DFT results

Within PET-OMAD-S (machine-learned potential), SSe6Tl8W (space group P3m1, trigonal) (remark: doubtful: it includes the strain energy of another functional's geometry) is found to have a ΔEf of 0.11 eV atom⁻¹.
BSi2Ta6 (space group P-62m, hexagonal) was studied in PBEsol (remark: doubtful: it includes the strain energy of another functional's geometry), where its ΔEf equals -0.48 eV atom⁻¹.
A two-dimensional crystal of Hf3SSe7Ti (under an in-plane biaxial strain of +4%) was studied in PBEsol, where its average nearest-neighbor distance ⟨dNN⟩ equals 2.610 Å, its thickness between the outermost atoms equals 3.107 Å, its shortest Hf–X distance (X in the first shell) equals 2.550 Å and its maximum first-shell bond length around hafnium equals 2.704 Å.
CdO2Zn (space group R3m, rhombohedral) ([0001] axis strained uniaxially by +1%) was studied in PBE, where its V/N equals 14.6 Å3/atom.